Simulation summary

Within DD-RSH-CAM (Thomas-Fermi range), amorphous In-Mg-Zn-O (In:Mg:Zn = 3:1:2) (remark: a learned potential made the glass; this method's gaps are too wide, to judge by measurements; larger cells give narrower gaps) is found to have a calculated gap measured between the tail states of 3.70 eV.